First-principles data

r²SCAN run on PbN3Br [P2_1/m] finished: arithmetic mean of the Voigt and Reuss shear moduli = 18.49 GPa, VRH-averaged elastic modulus E = 48.44 GPa, Hill-averaged Poisson ratio = 0.310, speed of sound (longitudinal, polycrystalline) = 3.355 km s⁻¹, transverse wave speed cT in a polycrystalline solid = 1.761 km s⁻¹, θD^el = 222.4 K
SevenNet-0 (machine-learned potential) run on FeNb2O6 [C2/m] finished: arithmetic mean of the Voigt and Reuss shear moduli = 44.54 GPa, VRH-averaged elastic modulus E = 118.0 GPa, Hill-averaged Poisson ratio = 0.324, speed of sound (longitudinal, polycrystalline) = 5.976 km s⁻¹, transverse wave speed cT in a polycrystalline solid = 3.047 km s⁻¹, θD^el = 432.4 K
PBEsol run on GaGe3C3N [Pm] finished: arithmetic mean of the Voigt and Reuss shear moduli = 139.9 GPa, VRH-averaged elastic modulus E = 335.1 GPa, Hill-averaged Poisson ratio = 0.197, empirically predicted hardness HV = 21.13 GPa, speed of sound (longitudinal, polycrystalline) = 7.894 km s⁻¹, transverse wave speed cT in a polycrystalline solid = 4.848 km s⁻¹
MACE-MPA-0 (machine-learned potential) run on Mo2WNi3P3 [Amm2] finished: arithmetic mean of the Voigt and Reuss shear moduli = 101.9 GPa, VRH-averaged elastic modulus E = 274.4 GPa, Γ-point frequency of the computational cell's topmost phonon branch = 362.1 cm⁻¹, E_mix (ref. WNiP and MoNiP, both P-62m) = -1.270 meV per atom, Hill-averaged Poisson ratio = 0.346, speed of sound (longitudinal, polycrystalline) = 6.630 km s⁻¹
EAM (force field) run on Zr4PtCu [P4/mmm] finished: arithmetic mean of the Voigt and Reuss shear moduli = 33.91 GPa, VRH-averaged elastic modulus E = 92.83 GPa, elastic tensor component C11 = 134.7 GPa, elastic tensor component C12 = 101.3 GPa, elastic tensor component C13 = 112.8 GPa, elastic tensor component C33 = 145.8 GPa
PET-OMat-S (machine-learned potential) run on Ti2TaSi6 [C222] finished: arithmetic mean of the Voigt and Reuss shear moduli = 108.8 GPa, VRH-averaged elastic modulus E = 263.1 GPa, Hill-averaged Poisson ratio = 0.210, speed of sound (longitudinal, polycrystalline) = 7.191 km s⁻¹, transverse wave speed cT in a polycrystalline solid = 4.359 km s⁻¹, θD^el = 590.2 K
SevenNet-0 (machine-learned potential) run on Y3Cu4Si2Ge2 [Cm] finished: arithmetic mean of the Voigt and Reuss shear moduli = 38.07 GPa, VRH-averaged elastic modulus E = 102.0 GPa, Γ-point frequency of the computational cell's topmost phonon branch = 320.3 cm⁻¹, E_mix (ref. Y3Cu4Si4 and Y3Cu4Ge4, both Immm) = -1.121 meV per atom, Hill-averaged Poisson ratio = 0.340, speed of sound (longitudinal, polycrystalline) = 4.999 km s⁻¹
SevenNet-l3i5 (machine-learned potential) run on ordered MgPbTe0.25S0.75Se [P1] finished: arithmetic mean of the Voigt and Reuss shear moduli = 21.89 GPa, VRH-averaged elastic modulus E = 56.45 GPa, Γ-point frequency of the computational cell's topmost phonon branch = 250.9 cm⁻¹, E_mix (ref. MgPbSSe and MgPbTeSe, both C2/m) = 4.625 meV per atom, Hill-averaged Poisson ratio = 0.289, speed of sound (longitudinal, polycrystalline) = 3.499 km s⁻¹
rVV10 run on Hf3Pt2Se10 [C2/m] finished: arithmetic mean of the Voigt and Reuss shear moduli = 17.62 GPa, VRH-averaged elastic modulus E = 45.24 GPa, Hill-averaged Poisson ratio = 0.284
PET-OMAD-S (machine-learned potential) run on Ti8Si2C3N [Cm] finished: arithmetic mean of the Voigt and Reuss shear moduli = 108.3 GPa, VRH-averaged elastic modulus E = 270.2 GPa, Γ-point frequency of the computational cell's topmost phonon branch = 629.7 cm⁻¹, E_mix (ref. Ti4SiN2 and Ti4SiC2, both Cmcm) = -6.296 meV per atom, Hill-averaged Poisson ratio = 0.248, speed of sound (longitudinal, polycrystalline) = 8.259 km s⁻¹
PET-OMat-S (machine-learned potential) run on Y7Ni2TeSe [Imm2] finished: arithmetic mean of the Voigt and Reuss shear moduli = 31.68 GPa, VRH-averaged elastic modulus E = 80.82 GPa, Γ-point frequency of the computational cell's topmost phonon branch = 168.7 cm⁻¹, E_mix (ref. Y7Ni2Te2 and Y7Ni2Se2, both Imm2) = -1.344 meV per atom, Hill-averaged Poisson ratio = 0.276, speed of sound (longitudinal, polycrystalline) = 4.270 km s⁻¹
SevenNet-0+D3(BJ) (machine-learned potential) run on ordered YSe1.5S0.5 [P1] finished: arithmetic mean of the Voigt and Reuss shear moduli = 18.68 GPa, VRH-averaged elastic modulus E = 50.93 GPa, E_mix (ref. YS2 and YSe2, both C2/m) = 13.95 meV per atom, Hill-averaged Poisson ratio = 0.363, speed of sound (longitudinal, polycrystalline) = 4.201 km s⁻¹, transverse wave speed cT in a polycrystalline solid = 1.949 km s⁻¹